Calculated properties

Cs2CaI4 (I4/mmm) by r2SCAN+D3(BJ) → formation energy -2.04 eV/atom
PtAg2In (I-4m2) by mBEEF → formation energy -0.19 eV/atom
AgAuCuNbTe4 (P222) by r2SCAN+SOC (remark: doubtful: it includes the strain energy of another functional's geometry) → formation energy -0.32 eV/atom
GaAl2As3 (P3m1) by LDA → formation energy -0.42 eV/atom
ordered Hf0.5Zr0.5N (P6_3/mmc) by vdW-DF3-opt1 → formation energy -2.07 eV/atom
ordered ZnSn0.5Si0.5P2 (I-4) by MS-B86bl → formation energy -0.23 eV/atom
Ru2CuAl (Pmmm) by r²SCAN → formation energy -0.08 eV/atom
Ag2AlF5 (Immm) by r2SCAN+D3(BJ)-ATM → formation energy -2.54 eV/atom
CaTiF6 (calcium fluorotitanate) (Fm-3m) by r2SCAN+rVV10+SOC → formation energy -3.93 eV/atom
HgIn4As4S (R3m) by optB88-vdW → formation energy -0.23 eV/atom
Nb3V2Zn (Cmmm) by HSE (remark: doubtful: it relaxed to a cell whose proportions differ from the given one's by over 8%) → formation energy 0.01 eV/atom
Al2In2NP2As (Pm) by HSE (remark: doubtful: it includes the strain energy of another functional's geometry) → formation energy -0.47 eV/atom